DFT results

According to HSE06 on r2SCAN geometries, an O atom (bonded to 2 In, 1 Ga and 1 Zn; 3.67 Å from the defect) at interstitial H (charge -1; as a hydroxyl; nearest metals Zn at 2.2 Å, Zn at 2.3 Å, In at 2.5 Å, In at 2.6 Å and In at 2.7 Å) in amorphous InGaZnO4 quenched at 270 K/ps (remark: such values missed their lab check; a learned potential made the glass; metals trap two of the electrons, and in HSE06 such forms are almost never as stable as charge +1; includes a lasting rearrangement of the glass) has an oxygen-17 quadrupolar coupling C_Q of 2.47 MHz.